When Al1 K1 Si1 in No. 129 (pair: Al Si) is calculated with PET-MAD, in a cluster expansion on structures that the potential relaxed and DFT didn't (remark: or higher), the disordering temperature from a cluster expansion fitted to a machine-learning potential is 4000 K and the temperature at which the structure becomes fully disordered in a cluster expansion trained on machine-learning potential energies is 4000 K. We ran PET-OMATPES, in a cluster expansion on structures that the potential relaxed and DFT didn't on Ga3 H1 Mo2 Ti3 in No. 193 (pair: Mo Ti) and found that its disordering temperature from a cluster expansion fitted to a machine-learning potential is 694 K, its antisite fraction at 1000 K from an MLIP-based cluster expansion is 30.8 % and its ordering energy from an MLIP-based cluster expansion is 39 meV per atom.